First-principles data

AlZrN2 in P-3m1, #164 by PET-OMat-S (machine-learned potential) => mean atomic volume 10.7 A^3/atom
VNbO5 in Cm, #8, (010) surface plane, 3.7 Å film by r2SCAN+D3(BJ)-ATM => VBM depth below vacuum 7.15 eV